Calculated properties

r2SCAN+rVV10 predicts that a Cl atom (bonded to Hf; accepting an H bond from N; one of 2 alike) of intact adsorbed HfCl4 on NH2/H-terminated GaN(10-10) (one NH2 on each top-layer Ga, one H on each top-layer N) (surface coverage 1.01 nm⁻²) has a d_Cl-Hf of 2.45 Å, a H···acceptor distance of the hydrogen bond accepted from N of 2.46 Å and a height above the topmost non-hydrogen atom of the adsorbate-free surface of 1.4 Å.